Computed values

When La3Ga2 [I4/mmm, No. 139] (constrained to the La3Cd2 lattice) is calculated with HSE06, the mean density of states in a window of roughly ±0.2 eV centred on EF is 0.810 states/eV per atom. When V3W2 [R-3m, No. 166] is calculated with LDA, the mean density of states in a window of roughly ±0.2 eV centred on EF is 0.976 states/eV per atom. We ran r2SCAN on AuCu2SbS4 [I-42m] and found that its mean density of states in a window of roughly ±0.2 eV centred on EF is 0.087 states/eV per atom. When Ta2WMoC4 [Pmm2] (on the lattice of Ta2WMoN4) is calculated with r2SCAN+rVV10, the mean density of states in a window of roughly ±0.2 eV centred on EF is 0.498 states/eV per atom. When BaCu3In [I4mm] is calculated with LDA, the mean density of states in a window of roughly ±0.2 eV centred on EF is 0.400 states/eV per atom. We ran HSEsol on Ta2WSiC4 [P3m1] and found that its mean density of states in a window of roughly ±0.2 eV centred on EF is 0.346 states/eV per atom. We ran LDA (VWN) on SrMg2PtGe [I4mm, No. 107] and found that its mean density of states in a window of roughly ±0.2 eV centred on EF is 0.449 states/eV per atom. When Y2Rh2Sb [Immm, No. 71] is calculated with HSE06, the mean density of states in a window of roughly ±0.2 eV centred on EF is 0.288 states/eV per atom. When ZrFe4Pd [F-43m, No. 216] is calculated with WC, the mean density of states in a window of roughly ±0.2 eV centred on EF is 0.973 states/eV per atom, the spin polarisation of the electronic states near the Fermi level is -30.91 % and the largest local magnetic moment (spin contribution) is 2.160 μ_B. When CaCdAgIn [F-43m, No. 216] is calculated with PBEsol, the mean density of states in a window of roughly ±0.2 eV centred on EF is 0.332 states/eV per atom, the average electron speed at the Fermi level is 8.969 10⁵ m/s, the Voigt–Reuss–Hill shear modulus is 18.95 GPa, the E_Hill is 51.07 GPa, the elastic stiffness constant C11 is 66.15 GPa and the elastic stiffness constant C12 is 50.79 GPa. We ran MS1 on ZrW2Si6 [C222] (remark: doubtful: the average over energy may be far from the value at the Fermi level itself, and can even change the other way) and found that its mean density of states in a window of roughly ±0.2 eV centred on EF is 0.234 states/eV per atom. We ran HSE06 on ScSbSe [P4/nmm, No. 129] and found that its mean density of states in a window of roughly ±0.2 eV centred on EF is 0.356 states/eV per atom. We ran HSE06 on Al2C [P-3m1, No. 164] and found that its mean density of states in a window of roughly ±0.2 eV centred on EF is 0.106 states/eV per atom. We ran PBEsol on L12 PtCu3 (+1% uniaxial deformation along [110]) and found that its mean density of states in a window of roughly ±0.2 eV centred on EF is 0.490 states/eV per atom, its average electron speed at the Fermi level is 5.530 10⁵ m/s, its E_strained − E_unstrained is 0.630 meV per atom and its applied uniaxial stress (σ > 0 for tension) is 1.678 GPa. We ran PBEsol on ZrTaZn [Imma, No. 74] and found that its mean density of states in a window of roughly ±0.2 eV centred on EF is 1.003 states/eV per atom, its Voigt–Reuss–Hill shear modulus is 61.64 GPa, its E_Hill is 160.7 GPa, its direction-averaged Drude plasma frequency is 3.147 eV, its directionally averaged resistivity–mean free path product is 15.36 10⁻¹⁶ Ω m² and its VRH Poisson's ratio is 0.304. When RuPtCoNi5 [P4/mmm] is calculated with PBEsol, the mean density of states in a window of roughly ±0.2 eV centred on EF is 1.515 states/eV per atom, the spin polarisation of the electronic states near the Fermi level is -12.05 %, the Voigt–Reuss–Hill shear modulus is 112.0 GPa, the E_Hill is 291.4 GPa, the elastic stiffness constant C11 is 344.2 GPa and the elastic stiffness constant C12 is 192.6 GPa.